{"compound": "Mn17Fe12", "space_group": "I-43m", "system": "(110) surface", "method": "DFT-r2SCAN", "WF [eV]": 4.1}
{"compound": "O1 Sc5", "space_group": "C2/c", "system": "(10-2)-oriented surface", "method": "DFT-r2SCAN", "WF [eV]": 3.1}
{"compound": "Co3 Fe2", "space_group": "I4/mmm", "system": "(107)-oriented surface", "method": "DFT-r2SCAN", "WF [eV]": 4.6}
{"compound": "Heusler Ni2TaGa", "system": "(211)-oriented surface, without spin polarization", "method": "DFT-r2SCAN", "WF [eV]": 4.4}